Calculated properties

theta-Al2O3, hafnium at the aluminum position adjacent to an interstitial hydrogen atom (Hf_{Al}–H_{i}), S = 1/2 center of charge -1 and roughly Cs symmetry, on the Al site coordinated by 6 O at 1.93 Å on average by PBEsol on HSE06 geometries => net unpaired spin on all aluminum atoms combined 0.27 electrons, net unpaired spin on all hydrogen atoms combined 0.10 electrons, net unpaired spin on all hafnium atoms combined 0.30 electrons, net unpaired spin on all oxygen atoms combined 0.33 electrons
2H-AlN, germanium at the aluminum position adjacent to sulfur at the nitrogen position (Ge_{Al}–S_{N}), spin-1/2 center with charge -1, near-Cs symmetry by HSE06 => net unpaired spin on all aluminum atoms combined 0.23 electrons, net unpaired spin on all germanium atoms combined 0.41 electrons, net unpaired spin on all nitrogen atoms combined 0.23 electrons, net unpaired spin on all sulfur atoms combined 0.13 electrons